Simulation summary

formula & case & method & remark & ECoN in cation layer 7 (numbered from the side with the higher vacuum level) & ECoN in cation layer 8 (numbered from the side with the higher vacuum level) \\
\hline
a free-standing (011) film of 8 cation layers cut from monoclinic (P21/c) Hf0.5Zr0.5O2 & Hf and Zr in alternate planes, at +1.5% biaxial strain, bare & r2SCAN+rVV10 & not checked against measurements & 6.3 & 5.2 \\